DFT results

When RbS2IO8 (C2/m) is calculated with r2SCAN, the energy separation ΔE to the next valence band is 0.27 eV.

When Rb2PdF6 (Fm-3m) is calculated with r2SCAN, the energy separation ΔE to the next valence band is 0.00 eV.

We ran r2SCAN on huntite-type holmium aluminum borate and found that its energy separation ΔE to the next valence band is 0.01 eV.

We ran r2SCAN on Ho3CuSiS7 (P6_3) and found that its energy separation ΔE to the next valence band is 0.00 eV.